Calculated properties

Crystal & Symmetry & System & Method & Remark & Result \\
\hline
Sr2CoO4 & Pmmn & - & r²SCAN+U & - & spin polarisation of current 100 % \\
CuHgPtO4 & Imma & - & r2SCAN & - & nearest neighbours (Cu–O) 1.97 Å; nearest neighbours (Pt–O) 2.02 Å; nearest neighbours (Hg–O) 2.24 Å \\
SrZnTeO5 & C2/c & - & r2SCAN & - & calculated band gap 2.50 eV \\
SrAg2Al2 & I4/mmm & - & r2SCAN & - & interband ε2 (3 eV) 6.4; interband ε2 (5 eV) 3.8 \\
Sc3P2Se & P6_3/mmc & - & r2SCAN & - & electrons per atom (filled shells, Sc 3d) 1.8; band centre from the Fermi level (filled shells, Sc 3d) -3.19 eV; electrons per atom (filled shells, P 3p) 4.1; band centre from the Fermi level (filled shells, P 3p) -3.32 eV; electrons per atom (filled shells, Se 4p) 4.8; band centre from the Fermi level (filled shells, Se 4p) -4.39 eV \\
Fr2Fe2Cl7 & Cm & - & HSE06 & - & sizes of the largest moments within atomic spheres (Fe) 3.93 μB; sizes of the largest moments within atomic spheres (Cl) 0.15 μB \\
V3CrMn4 & P4/mmm & - & r2SCAN & - & mean Bader charge (V) 0.56 e; mean Bader charge (Cr) 0.19 e; mean Bader charge (Mn) -0.47 e \\
RbSb2O4(PO4) & C2/c & - & r2SCAN & - & bulk over shear modulus 1.62; longitudinal sound speed 5.87 km/s; transverse sound speed 3.42 km/s; mean sound speed 3.79 km/s; Debye temperature 468 K; minimum lattice thermal conductivity 1.2 W/(m K) \\
Sr6IrN & C2/m & - & r²SCAN+rVV10 & - & field gradient Vzz (N) 0.20 ×10²¹ V/m²; field gradient's asymmetry (N) 0.74; quadrupole coupling size (N) 0.099 MHz; highest NQR line (N) 0.093 MHz \\
W2Ni5Pt5 & C2/m & - & r2SCAN & - & reflectance (450 nm) 66 %; reflectance (550 nm) 67 %; reflectance (633 nm) 65 %; reflectance (650 nm) 65 % \\
Pd2Au2Sn & Imma & 119Sn Mössbauer spectrum & r2SCAN & - & isomer shift against CaSnO3 or SnO2 (Sn) 1.80 mm/s; quadrupole splitting (Sn) 0.72 mm/s; field gradient Vzz (Sn) -8.25 ×10²¹ V/m²; field gradient's asymmetry (Sn) 0.56 \\
Cu8Zn3 & C2/m & - & r2SCAN & - & interband ε2 (3 eV) 7.6; interband ε2 (5 eV) 6.0 \\
RbTaCl6 & R-3m & - & r²SCAN+rVV10 & - & mean electron effective mass 2.20 electron masses \\
K2ErPuTe4 & P2/m & - & r²SCAN+rVV10 shifted to the HSE06 gap & 4f levels left out & calculated onset above band gap 0.21 eV; onset of direct absorption at 10 per μm 2.80 eV; direct absorption at 589 nm 0.94 per μm; efficiency of an ideal solar cell 0.5 μm thick by direct absorption 17.9 % \\
Rb2MnCl6 & Fm-3m & - & r²SCAN+U+rVV10 & - & field gradient Vzz (Rb) 0.00 ×10²¹ V/m²; field gradient Vzz (Mn) -0.011 ×10²¹ V/m²; field gradient's asymmetry (Mn) 0.00; quadrupole coupling size (Mn) 0.088 MHz; highest NQR line (Mn) 0.026 MHz; field gradient Vzz (Cl) 19.4 ×10²¹ V/m² \\
scheelite-type scandium orthovanadate & - & - & r2SCAN & - & mean Bader basin volume (Sc) 8.3 Å³; mean Bader basin volume (V) 6.7 Å³; mean Bader basin volume (O) 11.9 Å³ \\
RbAgAuCl6 & P1 & - & HSE06 & - & sizes of the largest moments within atomic spheres (Ag) 0.38 μB; sizes of the largest moments within atomic spheres (Cl) 0.21 μB \\
Y2BiRuO8 & Cmmm & - & r2SCAN & - & energy above hull 96 meV/atom; cohesive energy 5.45 eV/atom; density 6.25 g/cm³; formation energy with spin-orbit coupling -2.120 eV/atom \\
Pd5Al2 & Ibam & - & r2SCAN & - & resistivity times mean free path along worst axis 17.6 ×10⁻¹⁶ Ω m² \\
BaAu2InGe & P4/nmm & - & r2SCAN & - & colour CIELAB (L*) 80; colour CIELAB (a*) 0.00; colour CIELAB (b*) 8; colour CIELAB (C*) 8 \\
La3PSe2 & P-3m1 & - & r²SCAN+rVV10 & - & interband ε2 (0.5 eV) 0.79; interband ε2 (0.75 eV) 0.42; interband ε2 (1 eV) 0.56; interband ε2 (1.25 eV) 0.59; interband ε2 (1.5 eV) 0.80; interband ε2 (2 eV) 1.6 \\
Tl3Er2YSe6 & C2/m & - & r²SCAN+rVV10 & - & mean electron effective mass 0.81 electron masses \\
Li3Ru2O6 & C2/m & - & r²SCAN shifted to the HSE06 gap & - & onset of direct absorption at 10 per μm 1.53 eV; efficiency of an ideal solar cell 0.5 μm thick by direct absorption 30.2 % \\
Nd5As4O12Cl3 & P2/c & - & r2SCAN & - & elastic constant (C46) -4.1 GPa \\
Mg4Ag2Zn2Ga & P-1 & - & r2SCAN & - & plasma frequency 5.28 eV; rms Fermi velocity 8.95 ×10⁵ m/s; resistivity times mean free path 16.8 ×10⁻¹⁶ Ω m²; lowest plasma frequency 4.36 eV; highest plasma frequency 5.98 eV; resistivity times mean free path along best axis 13.8 ×10⁻¹⁶ Ω m² \\
Rb3Y2ScS6 & C2/m & - & r²SCAN+rVV10 & - & elastic constant (C46) 11.5 GPa \\
Mg4Mn9O13 & R3m & - & r²SCAN+U & - & electron mass (in the ab plane) 0.35 m_e; electron mass (along c) 3.7 m_e \\
Y3NiN & Cmcm & - & r2SCAN & - & mean Bader charge (Y) 1.41 e; mean Bader charge (Ni) -2.20 e; mean Bader charge (N) -2.02 e \\
NaBi2RhO6 & R3 & - & r2SCAN & - & field gradient Vzz (Na) 0.44 ×10²¹ V/m²; field gradient's asymmetry (Na) 0.00; quadrupole coupling size (Na) 1.10 MHz; highest NQR line (Na) 0.548 MHz; field gradient Vzz (Rh) 0.75 ×10²¹ V/m²; field gradient's asymmetry (Rh) 0.00 \\
Mg16HfAl12 & R3m & - & r2SCAN & - & electrons per atom (filled shells, Hf 5d) 3.5; band centre from the Fermi level (filled shells, Hf 5d) -2.02 eV; electrons per atom (filled shells, Al 3p) 3.0; band centre from the Fermi level (filled shells, Al 3p) -3.33 eV \\
CsCl-type TmTl & - & - & r2SCAN & - & unscreened plasma energy of free electrons 5.12 eV; lowest plasmon 11.31 eV; plasmonic quality −ε1/ε2 at 633 nm 0.20; sunlight absorbed by an opaque piece 35 %; daylight through a 10 nm film 18 %; mean interband ε2 from 800 to 2500 nm 36 \\
HfCoAl4 & Pmma & - & r2SCAN & - & mean Bader basin volume (Hf) 16.8 Å³; mean Bader basin volume (Co) 29.5 Å³; mean Bader basin volume (Al) 11.7 Å³ \\